HSE06 hybrid DFT gives a tungsten dopant on a hafnium site paired with a hafnium monovacancy in monoclinic hafnium dioxide (charge -3, spin 1/2, about C1 symmetry, nucleus: Hf with 7 O at 2.06 to 2.25 Å, 3.48 Å from the atom with the most spin) (remark: hardly checked against measurements for such a metal; the isotropic part lacks core polarization) a principal ¹⁷⁷Hf hyperfine value (smallest in size) of 8.56 MHz, a principal ¹⁷⁷Hf hyperfine value (middle in size) of 9.17 MHz and a principal ¹⁷⁷Hf hyperfine value (largest in size) of 9.18 MHz.